First-principles data

| Compound | Symmetry | System | Theory | Remark | Result |
|---|---|---|---|---|---|
| SrMgAu2Zn2 | P-3m1 | - | DFT (r2SCAN) | - | ΔHf -0.57 eV atom⁻¹ |
| Ba2SnBi2 (100) | Cmc21 | 4.7 Å film | HISS | - | ionization potential 4.05 eV |
| AuGaSe2 (010) | Pna21 | 12.8 Å film | DFT (LDA) | doubtful: it includes the strain energy of another functional's geometry | γ_surf 0.28 J m-2 |
| Sr3Au2 | R-3 | - | DFT (PBEsol) | - | electronic DOS in a window of about ±0.4 eV centered on the Fermi energy 0.678 states/eV per atom |
| ScNiAlN | P4/nmm | (100) surface, 9.9 Å film | hybrid DFT (HSE06) | - | WF 3.55 eV |
| LaZrN2 | R-3m | phosphorus substituting for nitrogen (P_N), 1 in 14 | r²SCAN+rVV10 | - | electronic DOS in a window of about ±0.4 eV centered on the Fermi energy 0.269 states/eV per atom |
| kesterite-type Cu2ZnSnSe4 | - | phosphorus substituting for tin (P_Sn), 1 in 4 | DFT (r2SCAN) | - | lattice parameter along the a axis 5.685 Å; c 11.27 Å; mean distance between the dopant and its 4 nearest neighbours 2.437 Å; relative change in mean atomic volume -1.526 % |
| Sc2N | R-3m | (11-20) surface, 4.8 Å film | DFT (PBEsol) | - | calculated bandgap energy 0.00 eV |
| L12 MnNi3 (311) | - | 4.2 Å film | vdW-DF | - | electronic DOS in a window of about ±0.2 eV centered on the Fermi energy 1.162 states/eV per atom; DOS spin polarization near EF -35.32 %; highest spin moment of any atom 3.880 Bohr magnetons |
| NaMgCuF6 | P312 | - | SevenNet-l3i5 (machine-learned potential) | - | VRH shear modulus G 19.48 GPa; E_Hill 50.22 GPa; C11 88.57 GPa; C12 39.58 GPa; C13 23.27 GPa; C33 41.42 GPa |
| Rh5Pt3 | P4/mmm | - | optB88-vdW | doubtful: it includes the strain energy of another functional's geometry | ΔHf -0.01 eV atom⁻¹ |
| K2TcCl6 | - | thin film exposing the (111) face, about 11 Å thick | DFT (LDA) | - | WF 5.46 eV |